{"formula": "clean MgO(100)", "case": "ligand transfer O* + TiF4 → O-TiF3* + F*, which hands F to a top Mg atom (originally bonded to 5 O), 1.41 nm² cell", "xc": "r²SCAN+rVV10", "remark": "the saddle may be that of another motion", "atomic charge of the reacting Mg atom at the transition state from Bader analysis [e]": 1.76, "atomic charge of the reacting O atom at the transition state from Bader analysis [e]": -1.33, "atomic charge of the reacting Ti atom at the transition state from Bader analysis [e]": 2.34, "atomic charge of the reacting F atom at the transition state from Bader analysis [e]": -0.92}